[transition-state theory on optB88-vdW//r²SCAN+rVV10 (no better than guessing on published processes)] bare W(110) versus amorphous HfO2 with 6.7 OH per nm², initial uptake of tetrakis(dimethylamido)hafnium after the inhibitor butanal (100 Pa; a layer with a one-molecule gap in each cell wherever it stays), precursor at 10 Pa (remark: r2SCAN+rVV10 missed its lab check on sticking probabilities; first steps on ideal surfaces, not a film's selectivity; one patch of a glass that a learned potential made; the limits are for a further step that takes 1 s or no time; this approach missed its lab check on selectivity; uptake on HfO2 is rough; uptake on W(110) may be too high): lower limit of log10 r_uptake(W(110)) − log10 r_uptake(HfO₂) at 150 °C = -5.0, lower limit of log10 r_uptake(W(110)) − log10 r_uptake(HfO₂) at 250 °C = -6.1, lower limit of log10 r_uptake(W(110)) − log10 r_uptake(HfO₂) at 350 °C = -6.8, orders of magnitude by which uptake on W(110) is faster than on HfO₂ at 150 °C, upper limit = -2.7, orders of magnitude by which uptake on W(110) is faster than on HfO₂ at 250 °C, upper limit = -4.3, orders of magnitude by which uptake on W(110) is faster than on HfO₂ at 350 °C, upper limit = -5.3